Simulation summary

ZrCrN2 (space group No. 187) | DFT-PBEsol (remark: doubtful) | D(E) averaged from about 0.2 eV below to about 0.2 eV above EF 0.444 states/eV per atom
ordered Sn1.5Si1.5C2 (space group No. 1) | DFT-PBEsol | D(E) averaged from about 0.2 eV below to about 0.2 eV above EF 0.246 states/eV per atom
D022 TaPd3 (space group I4/mmm) | DFT-PBE | D(E) averaged from about 0.2 eV below to about 0.2 eV above EF 0.354 states/eV per atom | mean carrier speed at the Fermi energy 5.358 10⁵ m/s
ordered Ge0.5Si2Sn0.5C2 (space group No. 156), (11-20) plane strained biaxially by +1.6% | SCAN | D(E) averaged from about 0.2 eV below to about 0.2 eV above EF 0.133 states/eV per atom
IrSn4 (space group Ccce) | DFT-PBE | D(E) averaged from about 0.2 eV below to about 0.2 eV above EF 0.399 states/eV per atom
CuSn2ZnO4 (space group P4mm), at 0.5 GPa | PBE+D3 | D(E) averaged from about 0.2 eV below to about 0.2 eV above EF 0.224 states/eV per atom
Pd2AuAg (space group No. 225) | vdW-DF-cx (remark: doubtful) | D(E) averaged from about 0.2 eV below to about 0.2 eV above EF 0.490 states/eV per atom | mean carrier speed at the Fermi energy 3.423 10⁵ m/s
cubic europium titanate | DFT-PBE (remark: doubtful) | D(E) averaged from about 0.2 eV below to about 0.2 eV above EF 0.777 states/eV per atom | spin polarization around the Fermi energy 73.69 %